Calculated properties

PBEsol run on Cd2MnSeTe2 (space group Imm2), -3% biaxial strain in the (001) plane finished: magnetic moment per atom = 0.83 μB/atom
PBEsol run on In2GaAlSb4 (space group P-4m2) (remark: doubtful: the gap is so narrow that the bands may be crossed or inverted) finished: calculated band-gap energy = 0.04 eV
PW91 run on NbPF (space group Cmmm) finished: average volume per atom = 16.6 A^3/atom
HSE06@PBE run on WTe2, sheet, -1.6% uniaxial strain in its plane, at right angles to a shortest lattice vector (remark: doubtful: the step to a band edge, which was taken from another method's bands, may not hold here) finished: EA = 3.12 eV
LDA run on cubic SrTiO3 (space group Pm-3m), started as Pmmm finished: ρ = 5.291 g/cc, avg. NN distance r_NN = 2.091 Å, cell parameter a = 3.862 Å, shortest Ti–X distance (X any atom) = 1.931 Å [experiment: density = 5.15 g/cm³ (cubic), a = 3.905 Å]
PET-OMat-S (machine-learned potential) run on Ga (space group Cmce), at 8 GPa finished: min. optical phonon freq. at Γ (imag. as negative) = 83.71 cm^-1
r²SCAN+D3(BJ) run on NbReS2Se2 (space group P-6m2), -3% biaxial strain in the (0001) plane finished: average volume per atom = 18.8 A^3/atom
LDA run on ordered Ga0.5Al0.5Sb (space group Cm) finished: calculated band-gap energy = 0.28 eV
GW (G₀W₀@PBE) run on SrCd3F8 (space group Pm-3m), at 8 GPa finished: calculated band-gap energy = 6.45 eV
MACE-MPA-0 (machine-learned potential) run on Co2Pt2GaGe (space group P-6m2) finished: enthalpy of formation = -0.23 eV per atom
PBEsol run on NiAs-type TiAs (space group P63/mmc), +0.8% biaxial strain in the (0001) plane (remark: without LO-TO splitting) finished: highest phonon wavenumber at q = 0 (without LO–TO splitting) = 278 cm^-1
LDA run on NiClI (space group R3m), at 2 GPa finished: magnetic moment per atom = 0.54 μB/atom